DFT results

crystal & space group & case & functional & remark & result \\
\hline
MoSi2 (moly disilicide) & I4/mmm, no. 139 & randomly distributed substitutional P on Si sites, c = 5.8/100 per lattice site, or 9% relative to Si sites only & PBEsol & - & typical d_NN(P–P) 3.04 Å; typical separation of P from its nearest Mo neighbour 2.55 Å; typical separation of P from its nearest Si neighbour 2.60 Å; typical d_NN(Mo–Mo) 3.17 Å; typical separation of Mo from its nearest Si neighbour 2.59 Å; typical d_NN(Si–Si) 2.58 Å \\
CoSi2 (cobalt disilicide) & Fm-3m, no. 225 & randomly distributed substitutional P on Si sites, c = 12.1/100 per lattice site, or 18% relative to Si sites only & PBEsol & - & typical d_NN(P–P) 2.78 Å; typical separation of P from its nearest Co neighbour 2.23 Å; typical separation of P from its nearest Si neighbour 2.63 Å; typical d_NN(Co–Co) 3.64 Å; typical separation of Co from its nearest Si neighbour 2.28 Å; typical d_NN(Si–Si) 2.61 Å \\
non-crystalline Rh80P20 & - & generated by melt quenching & PBEsol & a learned potential made the glass & typical distance from P to the nearest atom of the same element 3.46 Å; typical separation between each P atom and its closest Rh atom 2.26 Å; typical distance from Rh to the nearest atom of the same element 2.61 Å \\
Ru (elemental ruthenium) & P63/mmc, no. 194 & randomly distributed substitutional P on Ru sites, 6.2 for every 100 atomic sites of the perfect crystal & PBEsol & - & typical d_NN(P–P) 3.71 Å; typical separation of P from its nearest Ru neighbour 2.50 Å; typical d_NN(Ru–Ru) 2.60 Å \\
amorphous Mo80P20 & - & melt-quenched & PBEsol & a learned potential made the glass & typical distance from P to the nearest atom of the same element 3.46 Å; typical separation between each P atom and its closest Mo atom 2.39 Å; typical distance from Mo to the nearest atom of the same element 2.58 Å \\